Simulation summary

* InGaZnO4 (amorphous), O atom (bonded to 2 In and 1 Ga; 3.86 Å from the defect) at an O vacancy holding two H (charge +2; as one H on metal and a hydroxyl; the missing O was bonded to 2 Ga and 1 Zn; nearest metals Ga at 1.8 Å, Ga at 1.9 Å, Zn at 2.5 Å, Zn at 3.9 Å and Ga at 3.9 Å): DFT (r2SCAN) (remark: such values missed their lab check; a learned potential made the glass) nuclear quadrupole coupling constant C_Q of ¹⁷O 5.41 MHz, EFG tensor asymmetry 0.27